DFT results

Formula & Case & Functional & Remark & (0/-1) charge transition level above the Si VBM [eV] \\
\hline
substitutional B on a threefold-coordinated Si site with three Si neighbors near the Si$_{2}$N$_{2}$O/Si(001) interface & 1.0 Å from interface 2 on the Si side & TASK & one site in one model; the same calculation in HSE06 missed its lab check & 0.71 \\